Calculated properties

* the aqueous cleavage of the Si-O bond of Si(OSi(OH)3)(OH)2-OSi(OH)3 (a cluster model of SiO2) by F⁻, 3 further explicit waters, etchant at 1 mol/L, associative path: ωB97M-V/C-PCM//B3LYP-D4 (remark: this method missed its lab check) Gibbs energy of the reactant complex relative to the separated reactants (25 °C) -18.9 kJ/mol, Gibbs energy of the first transition state relative to the separated reactants (Si-F forms, 25 °C) 18.0 kJ/mol, Gibbs energy of the intermediate relative to the separated reactants (adduct, 25 °C) -6.3 kJ/mol, Gibbs energy of the second transition state relative to the separated reactants (Si-O breaks, 25 °C) 32.5 kJ/mol, Gibbs energy of the product complex relative to the separated reactants (25 °C) 6.1 kJ/mol
* near-interface oxygen vacancy in a-SiO$_{2}$/a-InGaZnO$_{4}$, structural model 2, 5.4 Å into the amorphous SiO2 from interface 1, total charge 0, reaction: Si-Si + H2S → Si-SH + H-Si: RPBE + transition-state theory with a kT/h prefactor (remark: one path at one site in one model; an end point may not be fully relaxed; more than one step, with one saddle converged; the path dips below its start; not checked against measurements) log10 of the zero-point-corrected forward rate per second (at 125 °C) -9.3, log10 of the zero-point-corrected forward rate per second (at 400 °C) 0.0
* TiSi$_{2}$ [Fddd, orthorhombic], diffusion of interstitial tungsten, cell setting with a < b < c: PBEsol on r2SCAN geometries (remark: not checked against measurements) migration barrier (in all three dimensions) 1.32 eV, solution energy at the highest saddle (against bulk W) 4.67 eV, energy of the true interstitial above the lowest form, where it takes a host atom's site 0.34 eV, migration barrier as a true interstitial, never resting on a host atom's site 0.98 eV
* gas-phase ion-pair formation e⁻ + CoCp(CO) → CoCp⁻ + CO⁺ + e⁻: PBE0-D3(BJ)//ωB97X-D3(BJ) (remark: not checked against measurements; a structure keeps a stray imaginary mode) thermochemical threshold energy at 0 K 15.27 eV
* pseudomorphic V/Cu(100): rev-vdW-DF2 (remark: the same calculation in r2SCAN+rVV10 missed its lab check on wetting; the program warned about an electronic state) binding energy per atom of the first monolayer against free atoms (positive if bound) 4.78 eV
* 4H-SiC [P63mc], F on C's site, 4H polytype, hexagonal (h) C site, charge +1, F relaxed off the site, no free-carrier scattering, averaged over directions: PBEsol (partly with r2SCAN force constants) + T-matrix and Boltzmann transport (remark: the same calculation in r2SCAN missed its lab check on dopants that give free carriers; the defect's scattering is probably a little low; from a small supercell, whose images affect the defect strongly; rough, as an atom is too loosely held to be harmonic) lattice thermal conductivity at 300 K (1e17 defects/cm³) 420 W/(m K), lattice thermal conductivity at 300 K (1e18 defects/cm³) 388 W/(m K), lattice thermal conductivity at 300 K (1e19 defects/cm³) 284 W/(m K), lattice thermal conductivity at 300 K (1e20 defects/cm³) 136 W/(m K)
* gas-phase NH$_{2}$⁺ formation via e⁻ + Sc(NH$_{2}$)$_{3}$ → Sc(NH$_{2}$)$_{2}$ + NH$_{2}$⁺ + 2e⁻: CCSD(T)//ωB97X-D3(BJ) (remark: not checked against measurements) thermochemical threshold energy at 0 K 15.57 eV
* a-In-Ga-Zn-O (In:Ga:Zn = 4:1:1) containing an O_i defect, at a site where it rests at charge 0 as a peroxide ion, with O bonded to Ga at 1.89 Å, In at 2.26 Å, and O bonded to Zn at 1.98 Å, In at 2.21 Å, Ga at 2.21 Å, Fermi level at the conduction band minimum, against ½O2: DD-PBE0 (remark: a learned potential made the glass; not checked against measurements, and a related check on crystals missed; a single hole may be bound too weakly; one site in one model; includes a lasting rearrangement of the glass) formation energy (charge -1) -0.27 eV
* amorphous In-Ga-Zn-O (In:Ga:Zn = 10:1:1), O atom (bonded to 4 In at 2.14 to 2.28 Å), pristine structure from quench run 3: r2SCAN with semicore states (remark: such values missed their lab check; a learned potential made the glass) quadrupole coupling C_Q of ¹⁷O 1.31 MHz
* SiGe (F-43m) with N on 3.7% of the Ge sites (8.7×10²⁰ cm⁻³), ordered alloy, periodic array of neutral dopants, at the undoped r2SCAN lattice, site symmetry 3m, no spin-orbit coupling: LAK on r2SCAN geometries (remark: not checked against measurements; another form is close in energy, and other methods may prefer it) shift of the valence band edge on doping (aligned at the host's cores) -0.043 eV, spectral weight kept by the valence band edge 88 %, share of the valence band edge on N 1.7 %, spin splitting of the valence band edge (minority minus majority) 0.000 eV
* amorphous In-Ga-Zn-O (In:Ga:Zn = 3:1:2), Ga atom (bonded to 5 O; to 4 O without the defect; 3.86 Å from the defect) at interstitial H (charge -1; as H on metal; nearest metals Zn at 1.7 Å, Zn at 1.7 Å, In at 3.0 Å, In at 3.2 Å and Ga at 3.3 Å): r2SCAN (remark: not checked against measurements; a learned potential made the glass; the structure isn't a minimum in HSE06; usually not the lowest form at this charge; includes a lasting rearrangement of the glass; without the cell's charged background, about 0.2 eV higher per unit of positive charge; with the core hole its sign may differ) initial-state Ga 1s binding-energy shift (relative to its element's mean in the defect-free film) 0.23 eV, initial-state Ga 1s binding-energy shift (relative to the same atom without the defect) -0.15 eV
* amorphous In-Ga-Zn-O (In:Ga:Zn = 1:3:2), O atom (bonded to 2 Ga and 1 Zn; to 2 Ga and 2 Zn without the defect; 2.68 Å from the defect) at interstitial H (charge -1; as H on metal; nearest metals Ga at 1.6 Å, Zn at 2.0 Å, Ga at 2.6 Å, Ga at 2.9 Å and Ga at 3.0 Å): r2SCAN (remark: such values missed their lab check; a learned potential made the glass; usually not the lowest form at this charge) quadrupole coupling C_Q of ¹⁷O 4.15 MHz, field-gradient asymmetry η 0.79
* Si, substitutional rhenium dopant (ReSi), charge 0, spin 1/2, about D2d symmetry, nucleus: Si with 3 Si at 2.36 to 2.37 Å and 1 Re at 2.37 Å, 2.37 Å from the atom with the most spin, mean of 4 alike: HSE06 (remark: a mean over unlike nuclei or directions; the isotropic part lacks core polarization) isotropic ²⁹Si hyperfine coupling a 36.5 MHz, axial ²⁹Si hyperfine coupling b (A∥ = a + 2b) 1.29 MHz
* amorphous In-Ga-Zn-O (In:Ga:Zn = 2:1:1), Ga atom (bonded to 4 O; 2.81 Å from the defect) at an O vacancy (charge 0; the missing O was bonded to 1 In and 2 Ga; nearest metals In at 1.5 Å, Ga at 1.7 Å, Ga at 2.8 Å, Zn at 3.2 Å and Zn at 3.3 Å): r2SCAN (remark: such values missed their lab check; a learned potential made the glass; the sign means little, as η is near 1) quadrupole coupling C_Q of ⁷¹Ga -13.8 MHz, field-gradient asymmetry η 0.97
* amorphous In-Ga-Zn-O (In:Ga:Zn = 1:2:1), In atom (neighbours O at 2.06, 2.11, 2.21, 2.22, 2.26 and 2.42 Å; nearest metal Ga at 3.09 Å; 4.48 Å from the defect) at an O vacancy (charge +1; the missing O was bonded to 1 In and 2 Ga; nearest metals Ga at 1.7 Å, In at 1.8 Å, Ga at 2.8 Å, Zn at 3.3 Å and Ga at 3.4 Å): r2SCAN (remark: a learned potential made the glass; this form is never the stable one in HSE06) net s spin on the atom (in its PAW sphere) 0.001 electrons, net p spin on the atom (in its PAW sphere) 0.000 electrons, net d spin on the atom (in its PAW sphere) 0.000 electrons
* bare (110) face of RuAl, C atom (in C14H17Ru; bonded to 2 C and Ru, and to Ru of the surface) of reacted Ru(EtCp)2 (split into C14H17Ru (on Al and Ru) and H (on Ru)), coverage = 1.00/nm2: r2SCAN ΔSCF on r2SCAN+rVV10 geometries (remark: its lab check passed, but had no case like this; other products may be lower) core-level C 1s binding energy (from the Fermi level, calibrated to one measured line) 284.35 eV